## CaZrN2 in I41/amd
hybrid DFT (HSE06) results
computed direct gap Eg^dir: 0.94 eV

## BaNiO2 in Cmcm
r2SCAN+U results
K0: 85 GPa

## Ni2CoO4 spinel in Fd-3m
DFT (r2SCAN) results
volume: 10 Å³/atom

## Zr5TcZn4 in P4/mmm
DFT (r2SCAN) results
rigidity modulus: 60 GPa
Young's modulus (Y): 154 GPa